First-principles data

When the AuCuCs<sub>2</sub>Cl<sub>2</sub>Br<sub>4</sub>(1 0 0) surface (I4/mmm) (film thickness 3.7 Å) is calculated with DFT (PBEsol) (remark: doubtful: the gap is so narrow that the bands may be crossed or inverted), the theoretical bandgap is 0.11 eV.